DFT results

formula & symmetry & system & method & mean outward shift of the defect site's first shell of neighbours [Å] & largest shift of a host atom [Å] \\
\hline
ordered GeS0.25Se0.75 & Pc & neutral Se-on-S antisite defect, 32-atom simulation cell & r2SCAN+rVV10 & 0.078 & 0.084 \\
Cd4Hg2SSe5 & R3 & neutral Cd vacancy (site 1 of 2), 24-atom simulation cell & DFT (r2SCAN) & -0.130 & 0.279 \\